Simulation summary

According to mBJ, BaAg2SiO3Se (space group Cmm2) has a hole conductivity effective mass (directional harmonic mean) of 1.488 mₑ.
At the HSE level, α-nickel(II) molybdate (under biaxial strain of +2.4% in the (100) plane) (remark: doubtful) shows a hole conductivity effective mass (directional harmonic mean) of 1.842 mₑ.
At the r²SCAN level, Hf2ZrTiO8 (space group C2/m) (+1.5% biaxial strain in the (001) plane, other dimensions held) shows a hole conductivity effective mass (directional harmonic mean) of 2.145 mₑ, an energy relative to the unstrained structure of 8.499 meV per atom and an average of the two in-plane principal stresses (tension taken as positive) of 7.718 GPa.
At the GGA-PBEsol level, 3C-SiC (space group F-43m) (+1% biaxial strain in the (111) plane) shows a hole conductivity effective mass (directional harmonic mean) of 0.511 mₑ, an energy relative to the unstrained structure of 3.568 meV per atom and an average of the two in-plane principal stresses (tension taken as positive) of 5.691 GPa. When unstrained SiC (3C, F-43m) is measured, the hole mass is 0.45 m_e.
According to GLLB-SC, AgNCO (space group P21/m) (P = 3 GPa) (remark: doubtful) has a hole conductivity effective mass (directional harmonic mean) of 1.624 mₑ.
At the TASK level, In3AlP3As (space group P3m1) shows a hole conductivity effective mass (directional harmonic mean) of 0.274 mₑ.
According to rVV10, C7H9NO2S (space group P1) (at 1 GPa) (remark: doubtful: the cell isn't fully relaxed) has a hole conductivity effective mass (directional harmonic mean) of 2.775 mₑ.
According to r²SCAN-L, Rb4HClBr2 (space group P2/m) (remark: doubtful) has a hole conductivity effective mass (directional harmonic mean) of 4.935 mₑ.